First-principles data

Task: estimate the PET-OMat-S (machine-learned potential) result for VPt$_8$ [#139].
Answer: wavenumber of the lowest-lying optical phonon at the Brillouin zone centre (negative if imaginary) 88.74 cm-1

Task: estimate the DFT (PBEsol) result for a VPd$_2$NiGe$_2$(001) slab [#115] (19.9 Å film).
Answer: vacuum work function 4.72 eV

Q: What does HSE06 hybrid DFT give for the (110) surface of AuNiSb [F-43m] (8.5 Å film) (remark: doubtful: it includes the strain energy of another functional's geometry)?
A: The surface formation energy is 0.90 J m-2.

Q: What does DFT-LDA give for the (11-20) surface of SrAl2H2 [P-3m1] (13.5 Å film)?
A: The N(E) within ~0.2 eV of E$_F$ is 0.298 states/eV per atom.